DFT results

NbGa in I41/amd, (001) surface, 14.8 Å film by HSE06 -> density of electronic states g(E) within roughly 0.2 eV on either side of the Fermi level 0.518 states/eV per atom
FeTaB(10-10) in P-62m, 10.2-Å-thick slab by PBEsol -> density of electronic states g(E) within roughly 0.2 eV on either side of the Fermi level 0.567 states/eV per atom, degree of spin polarisation around EF 3.55 %, largest single-site spin moment (m_max) 0.791 μ_B
Cu4PtCo in P-3m1 by BEEF-vdW -> density of electronic states g(E) within roughly 0.2 eV on either side of the Fermi level 0.545 states/eV per atom, degree of spin polarisation around EF -42.17 %, largest single-site spin moment (m_max) 1.631 μ_B
RaN2 in C2/c by r²SCAN -> density of electronic states g(E) within roughly 0.2 eV on either side of the Fermi level 0.585 states/eV per atom
Hf8C2N3(100) in C2/m, 10.5-Å-thick slab by r2SCAN+SOC -> density of electronic states g(E) within roughly 0.2 eV on either side of the Fermi level 0.539 states/eV per atom
InAgAu(100) in I4mm, 10.7-Å-thick slab by r2SCAN+SOC -> density of electronic states g(E) within roughly 0.2 eV on either side of the Fermi level 0.297 states/eV per atom
GaAu2La2(100) in P4/mbm, 15.7-Å-thick slab by PBEsol -> density of electronic states g(E) within roughly 0.2 eV on either side of the Fermi level 0.831 states/eV per atom
WV2TiN2 in Imm2 by r2SCAN+SOC -> density of electronic states g(E) within roughly 0.2 eV on either side of the Fermi level 0.721 states/eV per atom